Calculated properties

Compound, System, Functional, Remark, Angle subtended at W by two H atoms [deg]
gaseous WCp2H2⁻, "doublet, anion of: bis(cyclopentadienyl)dihydridotungsten", ωB97X-D3(BJ), the ion is at best metastable, 76
gaseous WH2F4⁻, "doublet, anion of: tetrafluorodihydridotungsten", ωB97X-D3(BJ), -, 64
gaseous WH2F3⁺, "singlet, cation of: trifluorodihydridotungsten", ωB97X-D3(BJ), -, 122